Calculated properties

1. amorphous In–La mixed oxide, In:La = 5:1 in at.%: HSE06 hybrid DFT (remark: a learned potential made the glass; not checked against measurements) share of the lowest empty state on In 41 %, share of the lowest empty state on La 3 %, share of the lowest empty state on O 56 %